Computed values

r2SCAN+rVV10 run on C6O3N6 in P21/c finished: computed smallest direct gap = 3.69 eV
the study of a defect (r2SCAN+rVV10, against HSE06's band edges, with one trapped carrier's self-interaction removed) run on rhombohedral CsScSe2 in R-3m, arsenic substituting for selenium finished: defect formation energy at mid-gap under the most favorable growth conditions = 0.99 eV